Computed values

According to GGA-PBEsol, the Zn_{Al} defect (site 3 of 3) in Y₂RhAl₈ [P4/mmm] (x_Zn = 6.25%) has a DOS within ~0.4 eV of EF of 0.301 states/eV per atom.
At the HSE level, VW₂GeSi₅ (110) [I4mm] (9.0 Å thick film) shows a calculated bandgap of 0.0 eV.
At the GGA-PBEsol level, the Cd_{Hg}⁰ defect (next to 4 Te) in ordered Cd₀.₅Hg₀.₅Se₀.₅Te₀.₅ [P3m1] (48-atom supercell, referenced to the pure elements) shows a formation enthalpy of -0.5 eV.
According to r²SCAN, Nb₂WRuO₈ (010) [Cmmm] (6.9 Å thick film) has a mean nearest-neighbour distance of 1.925 Å, a film thickness t from the outermost nuclear positions of 6.716 Å and a minimum nearest-neighbour distance of 1.792 Å.
At the GGA-PBEsol level, the Ni_{Cu} defect in copper(II) aluminate [Fddd] (substituted fraction x = 1/4) shows a DOS within ~0.4 eV of EF of 0.446 states/eV per atom, a spin polarization near the Fermi level of -74.66 %, a total spin magnetic moment of the cell of 5 Bohr magnetons and a largest single-site spin moment (m_max) of 1.697 Bohr magnetons.
At the r2SCAN+rVV10 level, PdAuIn₂ [Fm3̄m] shows a DOS within ~0.2 eV of EF of 0.231 states/eV per atom and an average vF of 12.25 10⁵ m/s.
At the PET-OMat-S (machine-learned potential) level, ordered Sr₁.₅Ca₀.₅AuZn₃ [Pm] shows a GH of 16.25 GPa, a VRH Young's modulus of 41.66 GPa, a maximum zone-centre vibrational frequency of the computational cell of 169.8 1/cm, a Poisson's ratio (Hill) of 0.282, a polycrystalline P-wave velocity of 2.961 km/s and a shear sound speed (polycrystalline) of 1.632 km/s.
According to r²SCAN, the V_{Sc}⁰ defect (site 1 of 2) in Sc₂HfTaC₄ [P2/m] (32-atom supercell) has a DOS within ~0.4 eV of EF of 0.386 states/eV per atom.
According to HSE, the Br_{S} defect in ordered Mg₀.₂₅Cd₀.₅Hg₀.₂₅S [I4̄2m] (substituted fraction x = 1/16) has a substitution energy E_sub of 0.9 eV.
According to r²SCAN, ordered GeS₀.₂Se₀.₆Te₀.₂ (112̄0) [R3m] (5.9 Å thick film) has a γ_surf of 0.3 J/m².
According to PET-MAD-S 1.6 (machine-learned potential), the Si_{Sn}⁰ defect (next to 3 C and 1 Si) in Sn₂Si₉C [P3m1] (36-atom supercell, referenced to the pure elements) has a formation enthalpy of 0.3 eV.
According to PET-OMat-S (machine-learned potential), MoInO₄ (010) [Cmmm] (6.8 Å thick film) has a γ_surf of 0.5 J/m².
At the OFR2 level, the Sn_{Ni} defect in β-nickel monoaluminide (substituted fraction x = 1/16) shows a DOS within ~0.4 eV of EF of 0.373 states/eV per atom.
According to r2SCAN+SOC, UCuBi₂ (100) [P4/nmm] (4.5 Å thick film) (remark: not the ground state; doubtful: it includes the strain energy of another functional's geometry) has a γ_surf of 0.4 J/m².
At the r²SCAN level, a neutral La vacancy in LaNi4Cu [P-6m2] (36-atom cell) shows a DOS within ~0.4 eV of EF of 0.829 states/eV per atom, a spin polarization near the Fermi level of -53.22 %, a total spin magnetic moment of the cell of 8.474 Bohr magnetons and a largest single-site spin moment (m_max) of 0.539 Bohr magnetons.
At the HSE level, SrGeN₂ (110) [I4̄2d] (4.0 Å thick film) shows a calculated bandgap of 2.5 eV.